Within r²SCAN, a random alloy of SrGdYO4 (space group Pnma) is found to have a formation energy per atom of -3.57 eV/atom.

A configurationally random alloy of VPt2.25Al0.75 (space group I4/mmm) was studied in r²SCAN, where its formation energy per atom equals -0.66 eV/atom.

Within r²SCAN, a configurationally random alloy of LaRh0.75Cu0.25Ge2 (space group Cmcm) is found to have a formation energy per atom of -0.87 eV/atom.

Within r²SCAN, monoclinic GaVO4 (space group C2/m) is found to have a formation energy per atom of -2.31 eV/atom.